First-principles data

| Crystal | Space group | Method | Formation energy from the elements [eV atom⁻¹] |
|---|---|---|---|
| FeAu₂Cu | P4/mmm, tetragonal | TM | 0.07 |